Computed values

Crystal & Space group & System & Theory & Remark & Result \\
\hline
anatase TiO2 & I41/amd & interstitial Au, in the lowest form on its migration path & GGA-PBEsol & not checked against measurements & lowest principal value of the elastic dipole (positive if it expands the crystal) (charge +1, Fermi level at the valence band top) 9.8 eV; middle principal value of the elastic dipole (positive if it expands the crystal) (charge +1, Fermi level at the valence band top) 13.4 eV; highest principal value of the elastic dipole (positive if it expands the crystal) (charge +1, Fermi level at the valence band top) 13.9 eV \\
elementary step *SiBr2I → *SiBr2 + *I on tetragonal-phase MoSi2(110) with mixed Mo/Si termination & - & - & RPBE//rev-vdW-DF2 & not checked against measurements & reaction energy (each species adsorbed separately) -0.20 eV \\
Rh(PF3)4···OH complex in the exit channel of the gas-phase abstraction reaction between RhH(PF3)4 and atomic oxygen & - & triplet & r2SCAN-D4//ωB97X-D3(BJ) & not checked against measurements & enthalpy at 298 K relative to the separated reactants -138.3 kJ/mol \\
wurtzite-structure AlN containing 8.33 at.% magnesium and 8.33 at.% silicon relative to total cations & - & (0001) film at -3% biaxial strain, one quasi-random Al40Mg4Si4N48 cell, lowest unconstrained path found for polarization reversal in 48 formula units & HSE06 on r2SCAN+rVV10 geometries & - & computed band gap (at the transition state) 4.75 eV \\
intermediate in the formation of Ir(PH2)F5 and HF from IrF6 and PH3 by vapor-phase protonolysis & - & quartet, whose only reacting bonds are the old Ir-F and the new H-F & PBE0-D3(BJ)//ωB97X-D3(BJ) & not checked against measurements; strong spin-orbit coupling is left out & enthalpy at 298 K relative to the separated reactants -27.6 kJ/mol \\
non-crystalline SiOₓ of composition x = 1.5 (Si44O66 cell) & - & one NH3 molecule, at one cell's bottleneck, in a ring of 7 Si and 5 O atoms, centred 1.57 Å from the nearest atom of the undisturbed glass, closest contact H to O 1.80 Å & transition-state theory on r2SCAN+rVV10 & not checked against measurements; the glass is a bond-switching model; may hold only below about 10^3 Pa; for the intact gas, which may also react with the glass; a lower path may be missing; uncertain by an order of magnitude or more; a real film may be far more permeable & log10 of the permeability in mol/(m s Pa) (that cell's, dilute gas, 25 °C) -32.8 \\
amorphous In-Ga-Zn oxide (In:Ga:Zn = 3:2:1) & - & O atom (neighbours Zn at 1.98 Å (which has 4 O), In at 2.09 Å (5 O), In at 2.15 Å (5 O), In at 2.43 Å (5 O); 2.58 Å from the defect) at interstitial H (charge -1; as H on metal; nearest metals Zn at 1.8 Å, In at 1.8 Å, In at 2.7 Å, Zn at 3.3 Å and Zn at 3.3 Å) & HSE06 on r2SCAN geometries & such values missed their lab check; a learned potential made the glass; usually not the lowest form at this charge & quadrupole coupling C_Q of ¹⁷O 1.70 MHz; field-gradient asymmetry η 0.28 \\
Zn4SeS3 & P-43m & Ir on Zn's site, an ordered alloy & r²SCAN & - & distance from the Ir atom to its nearest neighbour, S (charge -2) 2.35 Å; displacement of the Ir atom from the lattice site (charge -2) 0.73 Å \\
monoclinic HfO2(001) on amorphous SiO2 & - & Hf atom (bonded to 6 O at 2.06 to 2.33 Å and 1 Si at 2.86 Å; 2.0 Å from the defect's centre; 0.9 Å into the monoclinic HfO2 from the interface) at an O vacancy (charge -1; spin moment 1 μB; 0.6 Å into the amorphous SiO2 from the interface) in a stack & HSE06 ΔSCF & atoms' shifts narrowly missed their lab check; one small model of the interface; the mean of any spin-split line; the frozen core made Hf's shifts 21% too large in test molecules & core-level Hf 4f binding-energy shift (relative to the mean line inside the monoclinic HfO2 without the defect) -1.38 eV \\
an O vacancy with added NH near the interface of amorphous Al2O3 on amorphous InGaZnO4 & - & 6.4 Å into the amorphous InGaZnO4 from interface 1 & HSE & one site in one model; the defect moves or rebonds away from this site; a lower structure may be missing; the passivant doesn't stay bonded at the defect; includes a wider rearrangement of the stack; an unsure charge correction; its depth differs with its charge; not checked against measurements & passivation reaction energy (negative if exothermic) exchanging atoms with N2 molecules and H2 molecules (Fermi level at mid-gap of amorphous InGaZnO4) 0.18 eV; passivation reaction energy (negative if exothermic) from NH3, releasing H2 (Fermi level at mid-gap of amorphous InGaZnO4) 1.29 eV \\
dissociation of adsorbed Si3H8 into adsorbed SiH3SiHSiH3 and H on the Si-terminated C54-TiSi2(111) surface precovered with 10.3 CH3/nm² & - & 1.36 nm² cell & optB88-vdW//rev-vdW-DF2 & the same calculation in rev-vdW-DF2 missed its lab check on clean surfaces' barriers; the surface itself rearranges; it may split as it lands; the layer has a lower arrangement that the search missed; the layer rearranges into a lower form than its reference; may include a further rebuilding of the surface; the barrier may be too low, as DFT didn't follow the whole path & activation barrier from the adsorbed reactant 1.78 eV \\
single Mo adatom at an A step (with a square microfacet) of fcc Co(111) & - & - & r2SCAN+rVV10 & this method missed its lab check on barriers; the adatom is metastable, as it's lower once it enters or rearranges the surface; functionals disagree on its spin & hopping barrier along the step's foot 0.235 eV; barrier for descending the step by a hop, from its upper edge 0.628 eV; barrier for descending the step by exchange, from its upper edge 0.211 eV \\
θ-TaN(0001) with Ta termination, bare & - & etch step CHF3(g) → CF (on 3 Ta) + F (on 1 Ta) + F (on 3 Ta) + H (on 1 Ta), where that H hasn't left its own atom, but only leans on the surface (CHF3 breaking its C-F bond), 0.89 nm² cell & transition-state theory on r2SCAN+rVV10 & not checked against measurements; a structure isn't fully relaxed; its electronic state is in doubt; the surface is metastable, as it has a lower form & log10 of the rate of crossing the barrier in s⁻¹ (from the gas at 1 Torr, per free site, 25 °C) -3.9; log10 of the rate of crossing the barrier in s⁻¹ (from the gas at 1 Torr, per free site, 250 °C) -1.0; log10 of the rate of crossing the barrier in s⁻¹ (from the gas at 1 Torr, per free site, 600 °C) 0.8 \\
elementary step CCHCHCHCC* + O* → CCCHCHCC* + OH* on Ir(100) & - & - & r2SCAN+rVV10//rev-vdW-DF2 & the same calculation in rev-vdW-DF2 missed its lab check & activation barrier from the separately adsorbed reactants 1.78 eV \\
non-crystalline LaAlO3 & - & reaction La-O + HCl → La-Cl + H-O of one molecule with one La-O bond, mean over 3 typical bonds & r2SCAN+rVV10 & this method missed its lab check on reaction energies; a learned potential made the glass; the search is unsure in glasses with a metal; at some sites the attacked bond doesn't fully break; at some sites it includes a lasting rearrangement of the glass & reaction energy (from the free gas and the empty glass, negative if favourable) -0.07 eV \\
4H-carborundum & - & substitutional phosphorus on the silicon site neighboring substitutional scandium on the silicon site (P_Si–Sc_Si), 4H polytype, charge +1, spin 1/2, on the quasi-cubic site of Si and the quasi-cubic site of Si, about C1 symmetry, nucleus: Sc with 5 C at 2.09 to 2.93 Å, part of the defect, 2.15 Å from the atom with the most spin & r2SCAN on HSE06 geometries & not checked against measurements & quadrupole coupling eQVzz/h of ⁴⁵Sc -10.4 MHz \\
rhenium & P63/mmc, #194 & unsupported (0001) film with a thickness of 1.78 nm, made, 8 atomic layers, 300 K, current along [1-100] & RPBE on rescaled r2SCAN geometries & not checked against measurements & ballistic conductance per width (Fermi level shifted by -0.2 eV) 30.8 G₀/nm; ballistic conductance per width (Fermi level shifted by -0.1 eV) 27.3 G₀/nm; ballistic conductance per width (Fermi level shifted by +0.1 eV) 22.7 G₀/nm; ballistic conductance per width (Fermi level shifted by +0.2 eV) 23.4 G₀/nm \\
aqueous cleavage of the Si-Si bond of SiH(OSiH3)2-SiH3 (a cluster model of silicon's native oxide) by OH⁻ with N(CH3)4⁺ & - & 3 further explicit waters, etchant at 1 mol/L, its parts already together, associative path & r2SCAN-D4/SMD//B3LYP-D4 & this method missed its lab check & Gibbs energy of the reactant complex relative to the separated reactants (25 °C) 27.8 kJ/mol; Gibbs energy of the first transition state relative to the separated reactants (Si-O forms and H transfer, 25 °C) 27.1 kJ/mol; Gibbs energy of the first intermediate relative to the separated reactants (adduct, 25 °C) -4.9 kJ/mol; Gibbs energy of the second transition state relative to the separated reactants (Si-Si breaks, 25 °C) 6.9 kJ/mol; Gibbs energy of the second intermediate relative to the separated reactants (with the bond broken and a new group on the center, 25 °C) -19.5 kJ/mol; Gibbs energy of the third transition state relative to the separated reactants (H transfer, 25 °C) -29.5 kJ/mol \\
monoclinic HfO2 & P21/c & Zr on Hf's site next to interstitial O, charge +1, spin 1/2, about C1 symmetry, nucleus: O with 2 Hf at 2.06 to 2.13 Å, 1 Zr at 2.10 Å and 1 O at 2.20 Å, 2.2 Å from the atom with the most spin & PBEsol on HSE06 geometries & this charge is never the stable one & isotropic ¹⁷O hyperfine coupling a -22.1 MHz; axial ¹⁷O hyperfine coupling b (A∥ = a + 2b) -32.1 MHz; quadrupole coupling eQVzz/h of ¹⁷O -2.20 MHz; net spin on the atom (in its Voronoi cell) 0.202 electrons \\
reaction of Ta(NH2)Cl4 with NH3 to form Ta(NH2)2Cl3 and HCl in the gas phase & - & - & CCSD(T)//ωB97X-D3(BJ) & the same calculation in ωB97M-V missed its lab check on activation energies; its basis overbinds saddles with such heavy atoms, so the barrier is probably too low & activation enthalpy at 298 K (from separated reactants, singlet path) 42.1 kJ/mol \\
gaseous GeEtCl2 & - & name: dichloro(ethyl)germanium & binary-encounter-Bethe (BEB) theory on Hartree-Fock orbitals with an ωB97M-V threshold & this method missed its lab check & peak total electron-impact ionization cross section 14.7 Å² \\
amorphous Ga2O3 (a-Ga2O3) & - & O atom (neighbours Ga at 1.81 Å (which has 4 O), Ga at 1.86 Å (5 O), Ga at 2.08 Å (4 O); 2.18 Å from the defect) at an O vacancy (charge 0; the missing O was bonded to 3 Ga; nearest metals Ga at 1.4 Å, Ga at 1.7 Å, Ga at 2.3 Å, Ga at 3.0 Å and Ga at 3.6 Å) & r2SCAN with half a core hole & such values missed their lab check; a learned potential made the glass & shift of the onset of the O K-edge absorption (relative to the same atom without the defect) -0.52 eV; shift of the centroid of the O K-edge absorption (relative to the same atom without the defect) -0.09 eV \\
α-cristobalite SiO2(101) with 4.9 single silanols per nm² & - & C atom (bonded to 3 C and Sc; one of 2 alike) of intact adsorbed Sc(MeCp)3, coverage 0.61 per nm² & r2SCAN ΔSCF on r2SCAN+rVV10 geometries & not checked against measurements; partly dissociated, with a bond stretched by over 18% & core-level C 1s binding-energy shift (relative to C bonded to 3 C and Sc in gaseous Sc(MeCp)3) -0.30 eV; initial-state part of the C 1s shift (relative to C bonded to 3 C and Sc in gaseous Sc(MeCp)3) 0.21 eV; final-state (screening) part of the C 1s shift (relative to C bonded to 3 C and Sc in gaseous Sc(MeCp)3) -0.51 eV \\
amorphous InGaZnO4 & - & O atom (bonded to 1 In, 1 Ga and 2 Zn; 3.12 Å from the defect) at an O vacancy (charge +2; the missing O was bonded to 1 In and 2 Zn; nearest metals Zn at 2.0 Å, In at 2.2 Å, Zn at 2.4 Å, Ga at 2.7 Å and Ga at 2.7 Å) & HSE06 on r2SCAN geometries & such values missed their lab check; a learned potential made the glass & quadrupole coupling C_Q of ¹⁷O -2.49 MHz \\
Pd(100) + 0.8 Cl/nm² (adsorbed on the bare surface) & - & reaction Cl(g) → Cl(surface), 1.21 nm² cell & r2SCAN+rVV10 & this method missed its lab check; its electronic state is in doubt; r2SCAN+rVV10's magnetism here may be an artefact & mean reaction energy (from zero up to this coverage) -3.72 eV \\
Ga-Zn-O in the amorphous phase (Ga:Zn at. ratio 5:1) & - & O atom (neighbours Ga at 1.87 Å (which has 5 O), Ga at 1.95 Å (6 O), Ga at 1.98 Å (5 O), Ga at 2.34 Å (4 O); 3.74 Å from the defect) at an O vacancy (charge 0; the missing O was bonded to 3 Ga; nearest metals Ga at 1.5 Å, Ga at 1.6 Å, Ga at 2.2 Å, Ga at 3.1 Å and Zn at 3.5 Å) & LAK ΔSCF on r2SCAN geometries & not checked against measurements; a learned potential made the glass & core-level O 1s binding-energy shift (relative to its element's mean in the defect-free film) -0.22 eV \\
boron nitride & F-43m, #216 & vacant boron site neighboring interstitial hydrogen (Va_B–H_i), charge 0, spin 1, about C3v symmetry, nucleus: N with 3 B at 1.51 to 1.53 Å, with the most spin, mean of 3 alike & HSE & - & net p spin on the atom (in its PAW sphere) 0.379 electrons \\
rutile GeO2 & P42/mnm & interstitial Fe & DD-RSH-CAM & - & distance from the Fe atom to its nearest neighbour, O (charge +3) 1.83 Å; distance from the Fe atom to its nearest neighbour, O (charge +1) 1.84 Å \\
zinc-blende ZnS & F-43m, #216 & interstitial iron (Fe_i) & HSE & a lower state may be missing; this method missed its lab check on levels & emission width at 300 K (electron capture at charge +2) 0.35 eV \\
amorphous In-Ga oxide (In:Ga = 1:2) & - & Ga atom (bonded to 4 O; 3.69 Å from the defect) at an O vacancy (charge +2; the missing O was bonded to 1 In and 2 Ga; nearest metals Ga at 2.1 Å, Ga at 2.2 Å, In at 2.9 Å, In at 3.3 Å and Ga at 3.4 Å) & r²SCAN & not checked against measurements; a learned potential made the glass; without the cell's charged background, about 0.2 eV higher per unit of positive charge; with the core hole its sign may differ & initial-state Ga 1s binding-energy shift (relative to its element's mean in the defect-free film) -0.02 eV; initial-state Ga 1s binding-energy shift (relative to the same atom without the defect) -0.15 eV \\
magnesium monoxide & Fm-3m, #225 & substitutional gallium on the magnesium site neighboring substitutional scandium on the magnesium site (Ga_Mg–Sc_Mg), charge +1, spin 1/2, about C2v symmetry, nucleus: Mg with 6 O at 2.07 to 2.11 Å, 4.24 Å from the atom with the most spin, mean of 2 alike & HSE & this charge is never the stable one; the isotropic part lacks core polarization & principal ²⁵Mg hyperfine value (smallest in size) -5.82 MHz; principal ²⁵Mg hyperfine value (middle in size) -5.82 MHz; principal ²⁵Mg hyperfine value (largest in size) -6.81 MHz \\
SiH2Cl2(ads) on TaSi2(10-12) (Si-term., 7.9 CH3O/nm² preadsorbed) & - & 1.53 nm² cell & rev-vdW-DF2 & the surface itself rearranges; the layer rearranges into a lower form than its reference; an adsorbed state may be short-lived; it may split as it lands; the layer has a lower arrangement that the search missed; the search may have missed a lower arrangement of the layer; may include a further rebuilding of the surface & Cl-Si bond length within the adsorbate 2.06 Å; Si-H bond length within the adsorbate 1.48 Å \\